DFT results

compound, symmetry, case, method, calculated bandgap energy [eV]
orthorhombic Sc2Ru3Al, #65, -, PBEsol, 0.00
tetragonal Fe4Pt3Ni(110), #123, 9.4-Å-thick slab, r²SCAN, 0.00
tetragonal Ir2AuZn3(101), #123, 11.6-Å-thick slab, r²SCAN, 0.00
rhombohedral LiVSe2(11-20), #160, 16.8-Å-thick slab, SCAN+rVV10, 0.39
Sr5Mg, -, "(10-10) film, about 12 Å thick ({11-20} on the underlying hexagonal axes), with Ba for the outermost Sr", HSE06, 0.00
tetragonal Ti5Zn4Al(110), #123, 7.9-Å-thick slab, HSE06, 0.00
tetragonal KAg2VO4, #121, -, PBE0, 3.49
CaMg5AlGa, C2/c, -, HSE03, 0.00
orthorhombic Cd3ZnS2Se2, #38, -, WC, 0.00
Sr4RhAg, -, "(010) film, about 14 Å thick (on the ordered crystal's own axes)", HSEsol, 0.00
rhombohedral Sn4SbP2(11-20), #166, 10.2-Å-thick slab, HISS, 0.00
triclinic Zn5HgS6, #1, -, LDA, 1.30
Ca2AgIn, -, "slab cut parallel to the (100) plane, roughly 10 Å in thickness, a {110} face of the cubic parent, outermost calcium substituted with barium", r²SCAN, 0.00
monoclinic ordered HfS1.5Te0.5, #12, "isolated sheet, 1 monolayer", HISS+SOC, 0.75
tetragonal CaScTaIr2, #119, -, HSE12s, 0.00
triclinic ordered SnS0.5Se1.5, #2, -, HSE06+D3, 1.29
La3LuCo2Sn5, Cm, -, BLYP, 0.00
tetragonal RuRh2(001), #139, 5.7-Å-thick slab, HISS, 0.00
triclinic Zr3Se4, #2, -, r²SCAN, 0.00
monoclinic WTlOBr4, #12, -, BEEF-vdW, 0.00
tetragonal La9Ga4(001), #87, 7.6-Å-thick slab, HSE06, 0.00
tetragonal Ti2Fe(101), #139, 8.4-Å-thick slab, r2SCAN+rVV10, 0.00
rhombohedral CsRbAuCl(11-20), #160, 7.2-Å-thick slab, HSE06, 3.11
monoclinic TaPdTe2, #14, -, LDA (VWN), 0.00
orthorhombic MoCr(010), #65, 8.5-Å-thick slab, TASK, 0.00
Ra2TlTaO6, Fm-3m, -, HSE06, 3.71
SrCa2Te3, P-3m1, "(10-10) surface, 11.8 Å film", HSE12s+SOC, 1.07
orthorhombic Na2HgGeS4, #42, -, WC, 1.10
trigonal Mg3Pd4Al2(0001), #164, 8.4-Å-thick slab, HSE06, 0.00
tetragonal AgBSe2(110), #122, 8.0-Å-thick slab, r²SCAN, 1.97
Sr2YCu3O6, -, "slab cut parallel to the (101) plane, thickness ≈ 11 Å, indices referred to the ordered cell, Au substituted for the outermost Cu", HSE06, 0.00
Ti6Bi2N, P-3m1, "(0001) surface, 4.8 Å film", HSE06, 0.00